{"formula": "clean NiAl(110) surface", "case": "reaction H2 → H* + H*, 0.92 nm² surface unit cell", "xc": "rev-vdW-DF2//r2SCAN+rVV10", "remark": "r2SCAN+rVV10 missed its lab check on barriers", "reaction barrier from the adsorbed state [eV]": 0.11, "apparent barrier (transition state vs. separated reactants) [eV]": 0.20}
{"formula": "loss of O⁻ from VO(OH)₃ on gas-phase electron attachment to leave neutral V(OH)₃", "xc": "ωB97M-V//ωB97X-D3(BJ)", "remark": "not checked against measurements; unsure, as CCSD(T) disagrees", "Eth (thermochemical, 0 K) [eV]": 4.21}
{"formula": "TiN", "sg": "Fm3̄m", "case": "free-standing 0.64 nm thick (100) film, 3 layers of atoms, upper face decorated with ordered oxygen adatoms at an areal density of 5.6 nm⁻²", "xc": "r2SCAN meta-GGA", "remark": "partly reconstructed from the ideal cut", "Fermi-level DOS normalized per conductor atom [states/(eV atom)]": 0.365}
{"formula": "periclase (MgO)", "case": "Va_{O}-Va_{O} pair, charge +1, spin 1/2, about D2h symmetry, nucleus: O with 6 Mg at 2.09 to 2.12 Å, 3.7 Å from the atom with the most spin, mean of 4 alike", "xc": "HSE06 hybrid DFT", "smallest-magnitude principal value of the ¹⁷O hyperfine tensor [MHz]": 4.77, "¹⁷O principal hyperfine coupling constant (middle by magnitude) [MHz]": 9.33, "¹⁷O A-tensor eigenvalue of largest magnitude [MHz]": 11.4, "core-polarization contribution to the ¹⁷O isotropic hyperfine coupling constant [MHz]": 0.64}
{"formula": "an isolated pair of neutral Rh atoms", "case": "lowest electronic state found, relative to the separate atoms", "xc": "scalar-relativistic r2SCAN", "remark": "not checked against measurements", "energy relative to the separated atoms at R = 0.8 Å [eV]": 550.0, "energy relative to the separated atoms at R = 0.9 Å [eV]": 321.2, "energy relative to the separated atoms at R = 1 Å [eV]": 192.0, "energy relative to the separated atoms at R = 1.1 Å [eV]": 116.5, "energy relative to the separated atoms at R = 1.2 Å [eV]": 71.05, "energy relative to the separated atoms at R = 1.3 Å [eV]": 43.14}
{"formula": "one Ti atom on free-standing monolayer 1H-MoS2 with two neighbouring empty S columns", "xc": "HSE06+rVV10 on r2SCAN+rVV10 geometries", "remark": "not checked against measurements; leaving the opening costs more", "barrier to cross the sheet from its landing position [eV]": 1.90}
{"formula": "solid Pt(acac)2", "case": "molecular crystal, space group P-1, 1 formula unit per primitive cell", "xc": "rev-vdW-DF2", "remark": "this method missed its lab check on differences between like compounds; probably too high, as the crystal has no thermal expansion or disorder", "subl. entropy (298 K, 1 bar) [J/(mol K)]": 224}
{"formula": "Si(100)-2×1 surface saturated with H–Si–Si–NH₂ dimers, all oriented the same way within a row", "case": "C atom (in C5H8O2; bonded to 2 C and O) of reacted acetylacetone (enol) (inserted into a surface Si-Si bond), adsorbed at an areal density of 0.85/nm²", "xc": "PBEsol ΔSCF on r2SCAN+rVV10 geometries", "remark": "other products may be lower", "BE(C 1s) relative to E_vac of the surface prior to adsorption (single-line experimental calibration) [eV]": 290.33}
{"formula": "single Pt atom adsorbed on W(110)", "xc": "transition-state theory on RPBE with r2SCAN+rVV10's prefactor", "remark": "the same calculation in r2SCAN+rVV10 missed its lab check on barriers", "per-path rate constant for hopping in the lowest-barrier direction at 25 °C [s⁻¹]": 340, "per-path rate constant for hopping in the lowest-barrier direction at 100 °C [s⁻¹]": 25000, "per-path rate constant for hopping in the lowest-barrier direction at 250 °C [s⁻¹]": 3.4e+06, "per-path rate constant for hopping in the lowest-barrier direction at 400 °C [s⁻¹]": 5.2e+07}
{"formula": "substitutional F on the O site in amorphous Ga-Zn-O (Ga:Zn = 1:2)", "case": "O site originally coordinated by four Zn atoms at 1.95, 1.97, 2.00 and 2.02 Å", "xc": "HSE06 (relaxed in HSE06)", "remark": "a learned potential made the glass; not checked against measurements; one site in one model; includes a lasting rearrangement of the glass", "(+/-) transition level below the conduction band [eV]": -0.69}
{"formula": "gas-phase reaction Ir(thd)(chd) → Ir(chd) + thd", "case": "chd: 1,3-cyclohexadiene, thd: 2,2,6,6-tetramethyl-3,5-heptanedionato", "xc": "r2SCAN-D4//PBE0-D3(BJ)", "remark": "not checked against measurements", "reaction enthalpy for bond cleavage at 298 K [kJ/mol]": 502.2}
{"formula": "amorphous In-Ga-Zn oxide (In:Ga:Zn = 1:1:2)", "case": "Zn atom (bonded to 5 O at 1.93 to 2.24 Å), defect-free, quenched sample 4", "xc": "LAK on r2SCAN geometries", "remark": "such values missed their lab check; a learned potential made the glass", "C_Q(⁶⁷Zn) [MHz]": 35.3}
{"formula": "a-In–Ga–Zn–O with cation ratio In:Ga:Zn = 1:2:1", "case": "O atom (bonded to 2 Ga and 2 Zn; to 2 Ga and 1 Zn without the defect; 3.64 Å from the defect) at an O vacancy holding one H (charge -1; as H on metal; the missing O was bonded to 1 In, 1 Ga and 1 Zn; nearest metals In at 2.0 Å, Zn at 2.1 Å, Ga at 2.6 Å, Ga at 3.2 Å and Zn at 3.5 Å)", "xc": "LAK on r2SCAN geometries", "remark": "such values missed their lab check; a learned potential made the glass; metals trap two of the electrons, and in HSE06 such forms are almost never as stable as charge +1; includes a lasting rearrangement of the glass", "¹⁷O C_Q [MHz]": -2.43}
{"formula": "SiO₂ film on the Si(001) substrate in model 3", "case": "O atom (bonded to 2 Si at 1.63 to 1.66 Å with an angle of 130°; 3.4 Å from the defect's centre; 0.8 Å into the amorphous SiO2 from the interface) at a Si dangling bond (backed by three Si) (charge 0; spin moment 1 μB; 0.9 Å into the Si from the interface) in a stack", "xc": "HSE06 ΔSCF", "remark": "atoms' shifts narrowly missed their lab check; one small model of the interface; the mean of any spin-split line", "O 1s chemical shift from the average binding energy in the bulk-like region of the amorphous SiO₂ in the absence of the defect [eV]": -1.10}
{"formula": "amorphous phosphosilicate with a 1:8 phosphorus-to-silicon atom ratio (represented by Si₃₂P₄O₇₄)", "case": "reaction Si-O + H2O → Si-OH + H-O of one molecule with one Si-O bond, reactant geometry with the molecule by one typical bond, r(Si–O) = 1.62 Å, θ(Si–O–Si) = 137°, CN(attacked Si) = 4 O, CN(leaving O) = 2 Si", "xc": "r2SCAN+rVV10", "remark": "the glass is a bond-switching model", "atoms-in-molecules (AIM) charge on the Si undergoing attack [e]": 3.26, "Bader charge of the leaving oxygen [e]": -1.63, "q_Bader(O of the molecule) [e]": -1.26, "partial charge (Bader) on the transferred H [e]": 0.61}
{"formula": "ZrO₂(1̄11) (monoclinic, clean surface)", "case": "surface O atom (bonded to 2 Zr, and to C of the adsorbate; 0.1 Å above the adsorbate-free surface's top heavy atom) beside intact adsorbed hexafluoroacetylacetone (enol), adsorbed at an areal density of 0.75/nm²", "xc": "r2SCAN ΔSCF on r2SCAN+rVV10 geometries", "remark": "its lab check passed, but had no case like this; at best metastable, as a reacted form is lower", "BE(O 1s) relative to E_vac of the surface prior to adsorption (single-line experimental calibration) [eV]": 536.58, "XPS chemical shift of O 1s from the substrate component [eV]": 1.43, "initial-state component of the O 1s binding energy shift with respect to the substrate line [eV]": 0.63, "final-state relaxation term in BE(O 1s) − BE(substrate O 1s) [eV]": 0.80}
{"formula": "CoSi2", "sg": "Fm-3m", "case": "randomly placed Ge atoms on Si sites, 12.1 per 100 lattice sites, or 18% of the Si sites", "xc": "GGA-PBEsol", "d_min(Ge–Ge) [Å]": 2.68, "shortest Ge–Co distance [Å]": 2.31, "shortest Ge–Si distance [Å]": 2.64, "d_min(Co–Co) [Å]": 3.68, "shortest Co–Si distance [Å]": 2.25, "d_min(Si–Si) [Å]": 2.60}
{"formula": "Ti3P-type Nb3Si", "sg": "P42/n", "xc": "r2SCAN+rVV10//rev-vdW-DF2", "enthalpy of formation [eV atom⁻¹]": -0.49}
{"formula": "amorphous In-Ga-Zn oxide (In:Ga:Zn = 2:1:1)", "case": "O atom (bonded to 2 In and 1 Zn; 2.59 Å from the defect) at an O vacancy holding one H (charge +1; as H on metal; the missing O was bonded to 3 In and 1 Zn; nearest metals Zn at 1.9 Å, In at 2.2 Å, In at 2.4 Å, In at 2.6 Å and In at 3.5 Å)", "xc": "LAK on r2SCAN geometries", "remark": "such values missed their lab check; a learned potential made the glass", "¹⁷O C_Q [MHz]": 4.46}
{"formula": "fluorinated wurtzite ZnO (101̄0) surface with an F coverage of 11.9 nm⁻²", "case": "ligand transfer F* + AlCl3 → Cl* + AlFCl2, which hands Cl to a top Zn atom (originally bonded to 4 F and 1 O), surface unit cell of 1.34 nm²", "xc": "RPBE//r2SCAN+rVV10", "remark": "r2SCAN+rVV10 missed its lab check on barriers; a higher saddle may lie on the way; a lower path may exist; other bonds change too; the surface is metastable, as it has a lower form", "ΔE‡ from an intermediate [eV]": 0.56, "energy of the transition state relative to the isolated reactants [eV]": -0.67, "reverse barrier from an intermediate [eV]": 1.12, "Ea,overall (largest rise from any state to a later one, incl. desorption) [eV]": 1.38}
{"formula": "α-quartz SiO2(0001) with 9.7 geminal silanols per nm²", "case": "C atom (in CH2O; bonded to 2 H and O, and to O of the surface) of reacted HCHO (turned into CH3O2 (with OH from the slab, on Si)), coverage 0.70 per nm²", "xc": "r2SCAN+rVV10", "remark": "other products may be lower", "length of the C–H bond [Å]": 1.09, "length of the C–O bond [Å]": 1.44, "length of the C-O bond to the substrate [Å]": 1.38, "height h above the top non-H atom of the adsorbate-free slab [Å]": 1.3}
{"formula": "NO* on Ru(101̄1)", "xc": "detailed balance with unit sticking on optB88-vdW//rev-vdW-DF2", "remark": "the same calculation in rev-vdW-DF2 missed its lab check on binding energies", "log10 k_des(200 °C) in s⁻¹": -14.1, "log10 k_des(300 °C) in s⁻¹": -8.7, "log10 k_des(400 °C) in s⁻¹": -4.8}
{"formula": "isolated slab with 8 metal-atom layers built from bulk P42/nmc HfO₂ in the (100) orientation", "case": "planes indexed using lattice constants 3.6, 3.6, 5.2 Å, surface oxygen replaced by NH, 1 on each face of the 37 Å² cell", "xc": "one-shot HSE06 on r2SCAN+rVV10 orbitals and geometries", "remark": "not checked against measurements; the film left that phase as it relaxed, and what it became depends on the search", "excess energy normalised to surface area, averaged over both sides, taking the crystal and free NH₃ and H₂O at 0 K as zero [J/m²]": 1.671, "energy with respect to the bulk monoclinic (P21/c) phase and isolated NH₃ and H₂O molecules at 0 K [meV per cation]": 634.9}
{"formula": "ZnGaInO₄", "sg": "P2/m", "case": "Hf_{In}-Va_{Zn} pair, Ga and Zn ordered in rows, charge 0, spin 1/2, on the In site with 6 O at a mean 2.19 Å, about C1 symmetry, nucleus: O with 1 Hf at 2.00 Å and 2 In at 2.11 Å, 3.06 Å from the atom with the most spin", "xc": "PBEsol on HSE06 geometries", "remark": "this charge is never the stable one", "isotropic hyperfine interaction with the oxygen-17 nucleus [MHz]": -10.2, "oxygen-17 anisotropic hyperfine constant b, defined by A∥ = a + 2b [MHz]": -12.6, "Voronoi spin population of the atom [electrons]": 0.081}